Calculated properties

| Compound | Symmetry | System | Theory | Remark | Result |
|---|---|---|---|---|---|
| SiH3Br* dissociation to SiH2Br* and H* on Mo/Si-terminated t-MoSi2(110) | - | - | rev-vdW-DF2 | this method missed its lab check; it probably has a faster way to split; the saddle is mainly another motion than the bond's breaking; further bonds break past the saddle | reaction barrier measured from the adsorbed reactant 0.51 eV; transition-state energy relative to the gas-phase reactant -1.28 eV |
| hydroxylated α-Al2O3(0001), with 15.3 bridging OH per nm² | - | reaction O-H* + Ni(iPr-amd)2 → O-Ni(iPr-amd)* + HiPr-amd (first ligand exchange; iPr-amd = N,N'-diisopropylacetamidinato), 1.37 nm² cell | r²SCAN+rVV10 | - | interatomic distance of the newly created Ni-O bond in the reaction product 1.88 angstrom |
| a-InGaO (In:Ga = 1:2) | - | Ga atom (bonded to 4 O; 3.88 Å from the defect) at an O vacancy (charge 0; the missing O was bonded to 3 Ga; nearest metals Ga at 1.6 Å, Ga at 2.0 Å, Ga at 2.1 Å, In at 3.3 Å and Ga at 3.4 Å) | r2SCAN | such values missed their lab check; a learned potential made the glass; includes a lasting rearrangement of the glass | C_Q (e²qQ/h) of ⁷¹Ga -17.7 MHz; quadrupole asymmetry parameter η 0.46 |
| hydroxylated (101) surface of α-cristobalite SiO2, 4.9 OH nm⁻², all single silanols | - | reaction O-Ni(iPr-amd)* + N2H4 → O-Ni(NHNH2)* + HiPr-amd (co-reactant's ligand exchange; following O-H* + Ni(iPr-amd)2 → O-Ni(iPr-amd)* + HiPr-amd; the grafted Ni is bonded to one O and one OH of the surface; iPr-amd = N,N'-diisopropylacetamidinato), 1.63 nm² cell | ωB97M-V//r²SCAN+rVV10 | r2SCAN+rVV10 missed its lab check on barriers; a higher saddle may lie on the way; a spin crossing wasn't calculated; the reference surface isn't in its lowest form; the reference surface relaxed to a lower form; the surface rearranged as it relaxed | activation barrier relative to the adsorbed state 1.14 eV; TS energy vs. separated reactants 0.03 eV; energy barrier of the reverse surface reaction, from adsorbed products 0.16 eV |
| HfZrO4 | Pc | Si on Hf's site next to interstitial H, polar orthorhombic phase, Hf and Zr in alternate (001) planes, charge 0, spin 1/2, about C1 symmetry, nucleus: O with 1 Si at 1.64 Å, 1 Hf at 2.21 Å and 1 Zr at 2.22 Å, 1.64 Å from the atom with the most spin | HSE06 | this charge is never the stable one | isotropic ¹⁷O HFCC -57.2 MHz; anisotropic ¹⁷O hyperfine coupling constant b (A∥ = a + 2b) -12.4 MHz; local spin population from Voronoi analysis 0.072 electrons; spin-up minus spin-down s occupation in the atom's PAW sphere 0.007 electrons; p-projected spin magnetization within the atom's PAW sphere 0.056 electrons |
| MoSSe/MoSSe bilayer whose lower layer has its Se side up and upper layer its Se side down (S-Mo-Se then Se-Mo-S from the bottom), sliding from AbA BcB to AbA CaC | - | at +2% biaxial strain, sites lettered from the bottom, anions in capitals | rev-vdW-DF2 | not checked against measurements; sensitive to the choice of valence shells | interlayer cohesive energy 22.01 meV/Å²; activation energy for interlayer sliding 16.81 meV per unit cell; sliding barrier per area ΔE/A 1.791 meV/Å²; max. interlayer shear stress 478 MPa |
| (-111)-oriented monoclinic HfO2 with a hydroxylated surface holding 2.3 terminal OH, 2.3 bridged OH and 2.3 H2O per square nanometre | - | surface O atom (bonded to 3 Hf, and to Hf of the adsorbate; 1.5 Å below the adsorbate-free surface's top heavy atom) beside reacted Hf(NMe2)4 (split into C6H19HfN3 (with H from the slab, on Hf and O) and C2H7N (with H from the slab, with no bond to the surface)), coverage 0.76 per nm² | PBEsol ΔSCF on r²SCAN+rVV10 geometries | its lab check passed, but had no case like this; other products may be lower | O 1s BE (vs. E_vac of the adsorbate-free surface, one-point calibration to experiment) 534.85 eV; ΔBE(O 1s) vs. the substrate peak -0.03 eV |
| regular network O atom close to the interface of amorphous HfO2 on amorphous InGaZnO4 | - | 5.6 Å into the amorphous HfO2 from interface 2, total charge +1, reaction: O-H → H on another O, sought towards the channel's middle | r²SCAN + harmonic transition-state theory | one path at one site in one model; only H's modes are counted; no tunnelling; not checked against measurements | forward kinetic isotope effect, kH/kD, at 125 °C 3.6; forward kinetic isotope effect, kH/kD, at 400 °C 2.3; kH/kD for the reverse reaction at 125 °C 3.3; kH/kD for the reverse reaction at 400 °C 2.2 |